Relaxed structures from a DFT study of Be on Si's site at the perfect screw dislocation in Si (Fd-3m)

They can include metastable forms and reference structures, such as a clean host or a free molecule. Learned potentials proposed many of the starting structures, and made any amorphous part.

The defect in the dipole's cell (BeSi575), relaxed in r2SCAN:
576
Lattice="20.3435 -18.8596 1.9249 19.8426 18.8596 -1.9245 0 0 15.3992" pbc="T T T"
Si 28.892 9.812 -0.95
Si 13.281 8.973 -0.705
Si 26.659 9.065 -0.732
Si 13.278 6.616 -0.635
Si 15.502 9.775 -0.556
Si 24.411 13.008 -0.571
Si 17.765 5.876 -0.464
Si 24.445 5.918 -0.53
Si 19.983 6.682 -0.451
Si 19.974 9.038 -0.493
Si 22.196 9.843 -0.533
Si 15.501 12.132 -0.522
Si 22.188 12.202 -0.481
Si 17.72 12.934 -0.443
Si 17.793 3.521 -0.324
Si 17.7 15.289 -0.308
Si 19.911 16.104 -0.285
Si 13.569 -0.454 0.046
Si 32.403 0.336 0.049
Si 15.733 0.362 -0.033
Si 39.058 0.387 0.016
Si 19.847 18.456 -0.035
Si 5.594 0.441 0.083
Si 24.648 -3.51 0.386
Si 13.503 -2.812 0.358
Si 28.838 0.469 0.438
Si 5.486 2.785 0.359
Si 34.539 3.495 0.418
Si 26.863 -2.697 0.516
Si 11.318 -3.703 0.645
Si 32.341 2.667 0.564
Si 7.718 3.51 0.606
Si 11.306 -6.022 0.721
Si 7.711 5.885 0.698
Si 29.146 -6.65 0.817
Si 30.016 6.669 0.858
Si 30.022 9.028 0.928
Si 9.055 -6.688 1.048
Si 9.926 6.656 1.041
Si 9.926 9.021 0.955
Si 31.353 -5.848 1.15
Si 31.333 -3.453 1.181
Si 27.764 3.664 1.244
Si 27.767 5.988 1.171
Si 12.158 9.776 1.171
Si 25.547 9.847 1.239
Si 12.204 2.677 1.345
Si 14.41 5.843 1.335
Si 25.544 12.212 1.303
Si 6.761 -2.665 1.382
Si 16.633 6.645 1.435
Si 23.326 6.704 1.403
Si 16.626 9.001 1.385
Si 23.319 9.062 1.374
Si 18.847 9.805 1.431
Si 14.378 12.917 1.39
Si 4.542 -3.488 1.505
Si 33.578 -2.777 1.53
Si 25.576 2.783 1.534
Si 14.426 3.485 1.486
Si 21.106 5.901 1.48
Si 18.838 12.161 1.476
Si 21.055 12.966 1.468
Si 10.284 -0.55 1.603
Si 18.917 2.735 1.635
Si 21.129 3.545 1.611
Si 21.026 15.32 1.611
Si 25.495 0.424 1.839
Si 16.781 -0.432 1.949
Si 23.331 -0.384 1.919
Si 33.576 -0.434 1.887
Si 2.195 0.415 1.913
Si 12.404 0.353 1.881
Si 18.988 0.384 1.896
Si 6.672 -0.341 2.031
Si 35.767 0.371 1.964
Si 19.158 -16.121 2.189
Si 21.369 -15.306 2.206
Si 21.278 -3.541 2.202
Si 16.832 -2.785 2.181
Si 23.488 -2.726 2.243
Si 21.349 -12.951 2.335
Si 19.089 -6.698 2.336
Si 21.307 -5.894 2.343
Si 14.619 -3.589 2.288
Si 35.675 2.715 2.285
Si 4.361 3.573 2.286
Si 16.891 -12.209 2.381
Si 23.567 -12.148 2.407
Si 16.881 -9.854 2.427
Si 23.567 -9.79 2.436
Si 19.101 -9.053 2.381
Si 14.631 -5.944 2.42
Si 14.672 -13.009 2.479
Si 25.791 -6.627 2.503
Si 10.153 -2.774 2.513
Si 12.414 -9.09 2.629
Si 25.786 -8.982 2.57
Si 12.416 -6.742 2.633
Si 28.041 -3.485 2.553
Si 31.162 3.501 2.582
Si 28.026 -5.854 2.684
Si 8.813 2.866 2.653
Si 31.155 5.86 2.713
Si 8.708 0.561 2.932
Si 28.752 0.607 2.887
Si 28.893 9.829 2.906
Si 7.934 -5.868 3.039
Si 11.059 5.848 3.034
Si 32.503 -6.727 3.072
Si 28.909 2.906 3.114
Si 13.279 8.993 3.142
Si 26.662 9.075 3.144
Si 7.945 -3.499 3.157
Si 30.254 -2.746 3.166
Si 11.061 3.482 3.178
Si 13.284 6.632 3.217
Si 26.659 6.719 3.15
Si 24.439 5.931 3.328
Si 15.504 9.779 3.294
Si 22.193 9.835 3.314
Si 15.498 12.135 3.324
Si 24.408 12.997 3.268
Si 34.708 -3.587 3.44
Si 24.455 3.576 3.449
Si 17.758 5.868 3.384
Si 19.978 6.675 3.395
Si 19.971 9.031 3.354
Si 22.187 12.193 3.366
Si 17.717 12.938 3.409
Si 3.392 -2.72 3.488
Si 15.565 2.698 3.47
Si 17.782 3.512 3.522
Si 17.691 15.293 3.544
Si 36.924 -2.784 3.558
Si 22.244 2.767 3.56
Si 19.903 16.105 3.572
Si 26.737 -0.334 3.737
Si 3.236 -0.38 3.829
Si 36.913 -0.433 3.826
Si 15.608 0.356 3.826
Si 22.274 0.417 3.823
Si 13.381 -0.459 3.929
Si 20.09 -0.404 3.854
Si 5.403 0.434 3.903
Si 32.51 0.364 3.888
Si 39.106 0.385 3.862
Si 19.838 18.454 3.855
Si 22.494 -16.094 4.105
Si 17.949 -3.57 4.122
Si 20.159 -2.755 4.096
Si 30.376 -0.532 4.124
Si 18.044 -15.337 4.152
Si 24.635 -3.489 4.229
Si 13.49 -2.803 4.207
Si 5.471 2.792 4.212
Si 18.015 -12.982 4.284
Si 24.688 -12.933 4.334
Si 20.233 -12.177 4.271
Si 20.224 -9.82 4.308
Si 22.445 -9.017 4.347
Si 15.755 -6.724 4.333
Si 22.437 -6.659 4.292
Si 17.973 -5.924 4.255
Si 26.853 -2.666 4.337
Si 34.528 3.494 4.266
Si 13.543 -12.233 4.447
Si 15.759 -9.08 4.368
Si 24.659 -5.851 4.383
Si 32.307 2.688 4.408
Si 26.911 -12.152 4.502
Si 13.541 -9.882 4.509
Si 26.911 -9.797 4.51
Si 11.258 -3.526 4.459
Si 7.657 3.682 4.493
Si 11.265 -5.9 4.557
Si 7.669 6 4.564
Si 29.146 -6.687 4.669
Si 30.018 6.662 4.7
Si 29.14 -9.045 4.751
Si 9.928 9.018 4.806
Si 30.02 9.023 4.774
Si 9.05 -6.667 4.906
Si 9.922 6.662 4.886
Si 31.397 -6.017 4.988
Si 31.411 -3.694 5.033
Si 27.793 5.919 5.041
Si 12.162 9.756 5.045
Si 27.795 3.558 5.125
Si 25.531 9.872 5.09
Si 6.771 -2.698 5.202
Si 12.214 2.649 5.224
Si 14.409 5.833 5.186
Si 16.626 8.999 5.234
Si 23.313 9.065 5.227
Si 25.53 12.225 5.158
Si 14.381 12.907 5.247
Si 4.55 -3.506 5.343
Si 14.434 3.47 5.341
Si 21.097 5.906 5.332
Si 16.632 6.639 5.287
Si 23.315 6.708 5.257
Si 18.849 9.803 5.28
Si 18.842 12.16 5.323
Si 21.063 12.968 5.316
Si 33.593 -2.81 5.374
Si 25.574 2.794 5.381
Si 8.688 0.53 5.453
Si 18.908 2.737 5.483
Si 21.119 3.552 5.462
Si 21.038 15.325 5.457
Si 33.656 -0.454 5.724
Si 6.569 -0.374 5.736
Si 18.967 0.385 5.73
Si 25.636 0.446 5.65
Si 16.777 -0.433 5.758
Si 23.427 -0.374 5.757
Si 2.2 0.412 5.822
Si 35.824 0.361 5.79
Si 12.302 0.323 5.876
Si 19.172 -16.123 6.038
Si 16.824 -2.784 6.023
Si 21.382 -15.314 6.056
Si 14.614 -3.593 6.134
Si 21.283 -3.533 6.055
Si 23.497 -2.718 6.098
Si 35.677 2.703 6.123
Si 4.358 3.57 6.144
Si 21.357 -12.958 6.184
Si 16.887 -12.209 6.232
Si 19.1 -9.05 6.234
Si 19.091 -6.695 6.189
Si 21.31 -5.889 6.194
Si 14.665 -13.01 6.335
Si 23.575 -12.157 6.257
Si 16.879 -9.853 6.279
Si 23.565 -9.801 6.285
Si 25.782 -6.66 6.344
Si 14.631 -5.947 6.262
Si 25.791 -9.021 6.413
Si 12.408 -6.728 6.436
Si 28 -3.515 6.37
Si 8.821 2.753 6.36
Si 31.128 3.486 6.443
Si 12.408 -9.084 6.451
Si 28.008 -5.88 6.524
Si 10.164 -2.883 6.506
Si 30.354 -0.585 6.624
Si 31.137 5.856 6.564
Si 10.267 -0.577 6.781
Si 28.89 9.819 6.752
Si 7.917 -5.862 6.898
Si 30.249 -2.897 6.874
Si 11.042 5.845 6.879
Si 32.513 -6.756 6.959
Si 7.916 -3.497 7.037
Si 11.03 3.477 7.002
Si 26.648 6.741 6.969
Si 13.284 8.964 6.999
Si 26.654 9.085 6.976
Si 28.904 2.794 7.051
Si 13.28 6.609 7.067
Si 15.503 9.771 7.144
Si 24.412 13.006 7.131
Si 17.764 5.876 7.238
Si 24.437 5.93 7.174
Si 19.974 9.038 7.208
Si 22.196 9.842 7.169
Si 15.501 12.129 7.179
Si 22.189 12.201 7.22
Si 34.706 -3.598 7.297
Si 3.413 -2.723 7.331
Si 15.582 2.707 7.331
Si 24.451 3.575 7.301
Si 19.983 6.681 7.251
Si 17.72 12.931 7.257
Si 36.915 -2.787 7.418
Si 22.238 2.769 7.404
Si 17.793 3.522 7.379
Si 17.698 15.286 7.393
Si 19.909 16.102 7.415
Si 32.37 0.318 7.589
Si 22.281 0.416 7.641
Si 13.57 -0.451 7.749
Si 3.373 -0.38 7.692
Si 20.076 -0.403 7.688
Si 26.613 -0.389 7.674
Si 36.853 -0.44 7.706
Si 15.735 0.365 7.671
Si 39.049 0.383 7.73
Si 19.84 18.454 7.672
Si 5.597 0.439 7.787
Si 28.721 0.554 7.845
Si 20.152 -2.754 7.944
Si 22.489 -16.094 7.97
Si 18.043 -15.339 7.995
Si 17.941 -3.565 7.97
Si 18.014 -12.985 8.13
Si 20.232 -12.181 8.116
Si 22.433 -6.668 8.141
Si 17.965 -5.921 8.104
Si 24.63 -3.514 8.077
Si 13.504 -2.81 8.06
Si 5.486 2.783 8.061
Si 34.521 3.47 8.101
Si 24.688 -12.935 8.195
Si 20.222 -9.826 8.156
Si 15.752 -9.081 8.219
Si 22.443 -9.024 8.195
Si 15.746 -6.724 8.185
Si 24.655 -5.871 8.228
Si 26.85 -2.709 8.196
Si 32.301 2.646 8.228
Si 13.526 -12.226 8.296
Si 11.319 -3.7 8.346
Si 7.718 3.507 8.308
Si 26.903 -12.137 8.401
Si 13.524 -9.862 8.355
Si 26.904 -9.789 8.388
Si 11.307 -6.019 8.422
Si 7.71 5.881 8.4
Si 29.137 -6.693 8.514
Si 29.14 -9.052 8.604
Si 30.017 6.672 8.555
Si 30.022 9.031 8.628
Si 9.055 -6.683 8.749
Si 9.925 6.65 8.744
Si 9.924 9.013 8.661
Si 31.369 -5.972 8.838
Si 31.38 -3.624 8.858
Si 27.757 3.69 8.946
Si 27.764 6.009 8.874
Si 12.161 9.757 8.882
Si 12.204 2.679 9.047
Si 14.409 5.846 9.041
Si 25.546 9.851 8.95
Si 25.545 12.215 9.009
Si 6.762 -2.666 9.082
Si 16.632 6.645 9.137
Si 23.325 6.707 9.111
Si 16.625 9.002 9.087
Si 23.319 9.064 9.078
Si 18.846 9.805 9.132
Si 14.377 12.91 9.092
Si 4.544 -3.49 9.206
Si 33.573 -2.824 9.231
Si 25.574 2.794 9.229
Si 14.425 3.488 9.19
Si 21.106 5.903 9.185
Si 18.837 12.16 9.177
Si 21.056 12.966 9.169
Si 10.285 -0.549 9.304
Si 18.918 2.736 9.339
Si 21.131 3.546 9.319
Si 21.027 15.32 9.311
Si 33.43 -0.481 9.54
Si 25.51 0.432 9.536
Si 23.339 -0.383 9.622
Si 2.19 0.414 9.616
Si 12.404 0.355 9.582
Si 18.989 0.386 9.608
Si 35.675 0.355 9.643
Si 16.782 -0.431 9.655
Si 6.677 -0.341 9.732
Si 19.153 -16.124 9.893
Si 21.366 -15.31 9.909
Si 21.276 -3.542 9.9
Si 16.832 -2.784 9.884
Si 23.487 -2.727 9.942
Si 21.345 -12.955 10.036
Si 19.087 -6.702 10.036
Si 21.306 -5.896 10.043
Si 14.62 -3.588 9.99
Si 35.64 2.701 9.983
Si 4.36 3.573 9.987
Si 16.881 -12.222 10.078
Si 23.564 -12.153 10.107
Si 16.874 -9.863 10.127
Si 23.562 -9.796 10.136
Si 19.096 -9.059 10.081
Si 14.632 -5.943 10.121
Si 14.656 -13.025 10.172
Si 25.781 -6.641 10.199
Si 28.01 -3.525 10.23
Si 10.154 -2.772 10.214
Si 12.414 -9.089 10.328
Si 25.782 -8.994 10.269
Si 12.417 -6.741 10.334
Si 28.766 0.58 10.321
Si 31.16 3.484 10.268
Si 28.019 -5.887 10.377
Si 8.813 2.867 10.354
Si 31.154 5.849 10.406
Si 8.71 0.561 10.633
Si 28.895 9.825 10.609
Si 7.934 -5.867 10.742
Si 11.059 5.85 10.738
Si 32.507 -6.754 10.796
Si 30.265 -2.912 10.784
Si 28.922 2.86 10.778
Si 7.946 -3.498 10.859
Si 11.061 3.484 10.88
Si 13.283 6.637 10.926
Si 26.67 6.706 10.868
Si 13.276 9 10.859
Si 26.666 9.066 10.852
Si 24.445 5.926 11.031
Si 15.503 9.781 10.996
Si 22.192 9.837 11.017
Si 15.496 12.138 11.03
Si 24.407 12.999 10.971
Si 17.758 5.869 11.086
Si 19.978 6.676 11.098
Si 19.971 9.033 11.056
Si 22.186 12.194 11.067
Si 17.715 12.94 11.109
Si 34.706 -3.592 11.156
Si 3.393 -2.72 11.187
Si 30.495 -0.646 11.153
Si 15.565 2.698 11.172
Si 17.782 3.512 11.224
Si 24.467 3.57 11.159
Si 17.69 15.297 11.246
Si 36.918 -2.787 11.257
Si 22.254 2.764 11.264
Si 19.902 16.107 11.269
Si 26.8 -0.364 11.404
Si 3.24 -0.38 11.527
Si 36.848 -0.436 11.516
Si 15.605 0.356 11.528
Si 22.304 0.414 11.539
Si 19.828 18.458 11.538
Si 13.38 -0.459 11.63
Si 20.11 -0.403 11.559
Si 5.405 0.436 11.602
Si 39.063 0.382 11.55
Si 32.482 0.375 11.666
Si 22.492 -16.096 11.807
Si 18.022 -15.352 11.849
Si 17.954 -3.57 11.823
Si 20.166 -2.755 11.8
Si 24.638 -3.492 11.92
Si 13.49 -2.804 11.908
Si 5.473 2.794 11.911
Si 18.001 -12.993 11.983
Si 24.687 -12.933 12.035
Si 20.223 -12.185 11.97
Si 20.218 -9.826 12.008
Si 22.441 -9.021 12.047
Si 15.755 -6.727 12.033
Si 22.437 -6.662 11.992
Si 17.974 -5.925 11.955
Si 26.865 -2.686 12.036
Si 34.51 3.482 11.973
Si 13.54 -12.242 12.144
Si 15.758 -9.084 12.068
Si 24.66 -5.855 12.082
Si 32.274 2.703 12.13
Si 26.91 -12.151 12.202
Si 13.539 -9.888 12.207
Si 26.91 -9.796 12.212
Si 11.258 -3.527 12.16
Si 7.658 3.686 12.193
Si 11.266 -5.901 12.258
Si 7.67 6.005 12.265
Si 29.143 -6.68 12.377
Si 30.025 6.643 12.403
Si 29.139 -9.04 12.453
Si 9.928 9.032 12.511
Si 30.021 9.009 12.472
Si 9.051 -6.67 12.607
Si 9.922 6.672 12.588
Si 31.391 -5.992 12.691
Si 27.817 5.856 12.74
Si 31.403 -3.665 12.762
Si 12.154 9.793 12.754
Si 25.533 9.869 12.792
Si 6.771 -2.697 12.903
Si 12.214 2.648 12.924
Si 27.839 3.471 12.854
Si 14.409 5.833 12.888
Si 16.626 9 12.935
Si 23.315 9.063 12.926
Si 25.531 12.224 12.858
Si 14.378 12.918 12.949
Si 4.549 -3.504 13.043
Si 14.433 3.47 13.042
Si 21.1 5.904 13.031
Si 16.631 6.641 12.987
Si 23.319 6.705 12.959
Si 18.849 9.805 12.98
Si 18.841 12.163 13.023
Si 21.062 12.971 13.015
Si 33.589 -2.808 13.086
Si 25.598 2.774 13.082
Si 8.689 0.532 13.153
Si 18.912 2.735 13.182
Si 21.124 3.549 13.162
Si 21.037 15.328 13.155
Si 6.57 -0.373 13.435
Si 18.971 0.383 13.428
Si 25.736 0.432 13.371
Si 33.595 -0.468 13.513
Si 16.78 -0.436 13.454
Si 23.496 -0.377 13.459
Si 2.193 0.415 13.51
Si 35.776 0.354 13.497
Si 12.299 0.323 13.575
Si 19.158 -16.127 13.736
Si 16.825 -2.786 13.723
Si 21.372 -15.317 13.753
Si 14.615 -3.595 13.834
Si 21.297 -3.531 13.754
Si 23.517 -2.721 13.802
Si 35.664 2.7 13.831
Si 4.358 3.575 13.841
Si 21.352 -12.961 13.883
Si 16.879 -12.216 13.933
Si 19.098 -9.053 13.934
Si 19.094 -6.696 13.889
Si 21.314 -5.888 13.895
Si 14.656 -13.018 14.036
Si 23.571 -12.157 13.956
Si 16.876 -9.857 13.979
Si 23.565 -9.801 13.985
Si 25.786 -6.653 14.046
Si 14.631 -5.95 13.961
Si 25.791 -9.015 14.113
Si 12.408 -6.734 14.135
Si 28.01 -3.489 14.075
Si 8.822 2.755 14.06
Si 12.408 -9.092 14.151
Si 28.005 -5.854 14.225
Si 10.162 -2.883 14.206
Si 31.125 3.469 14.187
Si 31.138 5.841 14.274
Si 30.211 -2.722 14.502
Si 10.266 -0.578 14.481
Si 7.917 -5.864 14.598
Si 11.042 5.848 14.578
Si 32.494 -6.706 14.682
Si 7.915 -3.498 14.736
Si 11.03 3.48 14.7
Si 26.661 6.713 14.659
Si 28.937 2.678 14.804
Si 34.707 -3.588 15.012
Si 3.412 -2.72 15.029
Si 15.582 2.704 15.028
Si 24.462 3.561 15
Si 36.917 -2.781 15.117
Be 30.518 -0.669 15.121
Si 22.247 2.762 15.101
Si 22.299 0.409 15.328
Si 3.369 -0.376 15.384
Si 20.089 -0.405 15.378
Si 26.711 -0.368 15.433
Si 36.868 -0.431 15.396
Si 20.158 -2.755 15.642
Si 22.489 -16.091 15.665
Si 18.034 -15.343 15.695
Si 17.945 -3.565 15.668
Si 18.012 -12.988 15.831
Si 20.23 -12.182 15.815
Si 22.437 -6.667 15.843
Si 17.966 -5.921 15.803
Si 24.691 -12.929 15.893
Si 20.223 -9.826 15.856
Si 15.752 -9.082 15.919
Si 22.443 -9.023 15.894
Si 15.746 -6.725 15.884
Si 24.658 -5.867 15.931
Si 13.526 -12.232 16.003
Si 26.907 -12.125 16.1
Si 13.524 -9.867 16.055
Si 26.911 -9.772 16.088
Si 29.146 -9.019 16.304
